Calculated properties

formula	space group	case	theory	remark	result
otherwise clean silicon (001)-(2×1) surface whose top atomic layer is germanium	-	reaction SiH2Cl* → SiH2* + Cl* (decomposition of an adsorbed fragment; the group's Cl moves to a surface Ge atom that is three or more bonds from its site, and its Si atom bonds to a surface Ge atom that is two bonds from its site) at the two atoms of one dimer (Ge-SiH2Cl and Ge-Cl), cell cross-section 2.36 nm² parallel to the surface	transition-state theory on r²SCAN+rVV10	this method missed its lab check on barriers; a state with two lone dangling bonds may have a lower, spin-polarized form	log10 of the rate constant in s⁻¹ at 400 °C 5.4; log10 of the rate constant in s⁻¹ at 600 °C 6.9; log10 of the rate constant in s⁻¹ at 800 °C 7.8; log10 of the rate constant in s⁻¹ at 1000 °C 8.4
B4C	Cm	Mo interstitial (Mo_i)	DD-RSH-CAM	a lower state may be missing; this method missed its lab check on levels	ZPL (e⁻ capture at q = +1) 2.48 eV; Franck–Condon relaxation energy on electron trapping by the +1 charge state 0.15 eV; average vibrational quantum for electron capture by a centre of charge +1 90 meV; Huang–Rhys factor (lower bound) for electron capture in the +1 charge state 1.6; classical energy barrier to non-radiative electron capture by the defect in charge state +1 9.38 eV; emission peak energy for radiative electron capture in charge state +1 2.33 eV